Simulation summary

LDA predicts that tetragonal (P42/nmc) Hf0.5Zr0.5O2 with Si on 6.25% of the cation sites (clamped to the polar phase's (111) plane at +1% biaxial strain, in its own lowest orientation, one quasi-random Hf15Zr15Si2O64 cell) (remark: not checked against measurements; the tetragonal cell is distorted, and is tetragonal only on average) has a shortest lattice parameter of the pseudocubic cell of 4.990 Å, an intermediate pseudo-cubic cell parameter of 5.062 Å and a longest pseudocubic axis of 5.134 Å.

optB88-vdW//rev-vdW-DF2 gives HCO adsorbed on Ru(0001) precovered with 1.9 (EtCp) per nm² (1.59 nm² cell) (remark: the same calculation in rev-vdW-DF2 missed its lab check on clean surfaces; an adsorbed state may be short-lived) a formation energy relative to CH4(g), H2O(g) and H2(g) of 1.17 eV.